Computed values

amorphous InGaZnO4, Zn atom (neighbours O at 1.91, 1.91 and 2.06 Å; nearest metal Ga at 3.05 Å; 2.19 Å from the defect) at an O vacancy (charge +2; the missing O was bonded to 1 In and 3 Zn; nearest metals Zn at 2.2 Å, In at 2.2 Å, Zn at 2.4 Å, Zn at 2.5 Å and Zn at 3.3 Å) by HSE06 ΔSCF on r2SCAN geometries (remark: not checked against measurements; a learned potential made the glass; without the cell's charged background, about 0.2 eV higher per unit of positive charge) => Zn 2p core-level binding energy shift relative to the Zn average in the defect-free film 1.28 eV